Simulation summary

| formula | case | method | remark | manganese-55 hyperfine tensor eigenvalue closest to zero [MHz] | ⁵⁵Mn principal hyperfine coupling constant of intermediate magnitude [MHz] | ⁵⁵Mn principal hyperfine coupling constant (largest in magnitude) [MHz] | core-polarisation part of the ⁵⁵Mn Fermi contact term [MHz] |
|---|---|---|---|---|---|---|---|
| wurtzite GaN | defect pair of Mn on the Ga site and Be on the Ga site (MnGa–BeGa), charge +1, spin 1, about Cs symmetry, nucleus: Mn with 4 N at 1.72 to 1.84 Å, part of the defect and with the most spin | HSE06 | transition-metal guests' couplings missed their lab check; the orbital term is left out, and may be large | -46.6 | -57.6 | -131 | -270 |